Computed values

Formula  Case  Theory  Remark  log10 of the defect diffusion coefficient in cm²/s at 100 °C, with the Fermi level at the CBM and trapping at charge -1  log10 of the defect diffusion coefficient in cm²/s at 200 °C, with the Fermi level at the CBM and trapping at charge -1  log10 of the defect diffusion coefficient in cm²/s at 300 °C, with the Fermi level at the CBM and trapping at charge -1  log10 of the defect diffusion coefficient in cm²/s at 400 °C, with the Fermi level at the CBM and trapping at charge -1
hydrogen interstitial (H_i) in amorphous InGaZnO4  S5 (168-atom structural model)  HSE06 (relaxed in HSE06) + transition-state theory with r2SCAN prefactors  a learned potential made the glass; the activation energy is too high, to judge by measurements  -18.0  -14.7  -12.5  -10.9